Calculated properties

Q: What does r2SCAN give for NdCo4B (space group No. 191)?
A: The reflectivity at 450 nm is 54 %, the reflectivity at 550 nm is 57 %, the reflectivity at 633 nm is 59 % and the reflectivity at 650 nm is 60 %.